DFT results

At the r2SCAN level, a (111)-oriented surface of LuIn₃O₆ in Ia-3 shows an ionization energy of 6.22 eV. According to r2SCAN, a (001)-oriented surface of InGaO₃ in Pnma has an ionization energy of 6.92 eV. According to r²SCAN+rVV10, a (0001)-oriented surface of ordered K₀.₅Na₀.₅Li₂Sb in R-3m has an ionization energy of 1.59 eV. According to r2SCAN, a (0001)-oriented surface of Tl₂CdO₂ in R-3m has an ionization energy of 4.95 eV.